Computed values

1. SrRh2SiGe (P4/nmm), (110) surface, 4.2 Å film: DFT-r2SCAN work function 3.6 eV
2. Ag₃Cu₅Pd (Imm2, orthorhombic): EAM (force field) polycrystalline transverse sound velocity 1.452 km s⁻¹, Debye temperature derived from elastic moduli 202.4 K
3. (11-20)-oriented ordered Sn₀.₂₅Ge₀.₇₅Se₀.₇₅Te₀.₂₅ surface (R3m, rhombohedral), film thickness 4.0 Å: DFT-HSE06 average nearest-neighbour interatomic distance 2.619 Å, slab thickness between the outermost nuclei 2.126 Å, minimum interatomic distance 2.523 Å
4. La6SbBi5 (C2/m), As substituting for Bi (site 1 of 3), 1 in 15: DFT (LDA) mean density of states in a window of roughly ±0.4 eV centred on EF 0.198 states/eV per atom